Calculated properties

compound  case  functional  remark  result
surface step Al(C₂H₅)₂Br* → Al(C₂H₅)Br* + C₂H₅* on Al-terminated ZrAl₃(110) with the D0₂₃ structure  -  optB88-vdW//rev-vdW-DF2  the same calculation in rev-vdW-DF2 missed its lab check; no saddle, as the path falls straight to the products  ΔE_max of the proposed path vs. adsorbed reactant 0.02 eV; apparent barrier along the proposed path, referenced to the gas-phase reactant -1.65 eV
conversion of Ni(CH₃CH(CH₃)NC(CH₃)NC(CH₃)CH₃) to Ni plus CH₃CH(CH₃)NC(CH₃)NC(CH₃)CH₃ (all adsorbed) on a Ni₂Al₃(10-11) slab terminated by Al atoms  -  rev-vdW-DF2  this method missed its lab check; the barrier may be far too high, as the top wasn't joined to the reactant; no saddle, as the path falls straight to the products  ΔE_max of the proposed path vs. adsorbed reactant 0.26 eV
the reaction Al(CH3)2Cl* → Al(CH3)2* + Cl* on Al/Ir-terminated IrAl(110) precovered with 7.8 Cl per nm²  1.02 nm² cell  RPBE//rev-vdW-DF2  the surface itself rearranges; the layer rearranges into a higher form than its reference, and a lower one may exist; an adsorbed state may be short-lived; it may split as it lands; no saddle was found on the path; the reactant is unbound in this method, so this means little  ΔE_max of the proposed path vs. adsorbed reactant 1.18 eV
Al(C₂H₅)₃* → Al(C₂H₅)₂* + C₂H₅* on Al/Co-terminated CoAl(110)  -  rev-vdW-DF2  this method missed its lab check; no saddle, as the path falls straight to the products  ΔE_max of the proposed path vs. adsorbed reactant 0.00 eV
the reaction RhF6* → RhF5* + F* on Rh(111) precovered with 9.9 O per nm²  1.01 nm² cell  r2SCAN+rVV10//rev-vdW-DF2  the same calculation in rev-vdW-DF2 missed its lab check on clean surfaces' barriers; the energy of spin polarization is rev-vdW-DF2's; the layer rearranges into a higher form than its reference, and a lower one may exist; the barrier may be too high, as the path starts above the reactants' lowest state; the search may have missed a lower arrangement of the layer; no saddle was found on the path; the slab's lower magnetic state isn't used  ΔE_max of the proposed path vs. adsorbed reactant 1.17 eV
reaction Al(CH3)2Cl* → Al(CH3)Cl* + CH3* on Al-terminated RuAl(100) precovered with 1.9 tmm per nm²  1.07 nm² cell, tmm: trimethylenemethane  optB88-vdW//rev-vdW-DF2  the same calculation in rev-vdW-DF2 missed its lab check on clean surfaces' barriers; the barrier may be too high, as the path starts above the reactants' lowest state; no saddle, and the path may rise further  ΔE_max of the proposed path vs. adsorbed reactant 0.98 eV; apparent barrier along the proposed path, referenced to the gas-phase reactant -0.86 eV
the reaction ScBr3* → ScBr2* + Br* on Al/Sc-terminated Al3Sc(111) precovered with 10.3 H per nm²  1.16 nm² cell  optB88-vdW//rev-vdW-DF2  the same calculation in rev-vdW-DF2 missed its lab check on clean surfaces' barriers; the barrier may be too high, as the path starts above the reactants' lowest state; no saddle was found on the path  ΔE_max of the proposed path vs. adsorbed reactant 1.06 eV; apparent barrier along the proposed path, referenced to the gas-phase reactant -1.73 eV; adsorbate-induced change in the proposed pathway's maximum energy with respect to the clean surface (gas reference) 0.75 eV